formula & system & functional & remark & result \\
\hline
single K atom on suspended single-layer 1T-SnS2 with one V_S in the top face & landing site when arriving from above & r2SCAN+rVV10 & this method missed its lab check & z coordinate relative to the sheet's mid-plane 3.21 Å \\
one Ni atom on free-standing monolayer 1H-WSe2 with one W vacancy & where it lands from below & r2SCAN+rVV10 & this method missed its lab check & z coordinate relative to the sheet's mid-plane -0.23 Å \\
one Mo atom on unsupported 1T-PtSe2 monolayer with one missing Pt atom & at its most stable site & r2SCAN+rVV10 & a much deeper state that heals the lattice may be missing; a lower state that displaces an atom of the sheet isn't counted & z coordinate relative to the sheet's mid-plane 0.22 Å; Bader effective charge of Mo, positive for electron loss 1.20 e; m_Hirshfeld(Mo) 1.66 μB; net magnetic moment (spin) 2 μB; shortest Mo-Se distance 2.46 Å \\
one Sr atom on free-standing monolayer 1H-WS2 with one S vacancy in the upper face & where it lands from below & r2SCAN+rVV10 & this method missed its lab check & z coordinate relative to the sheet's mid-plane -3.51 Å \\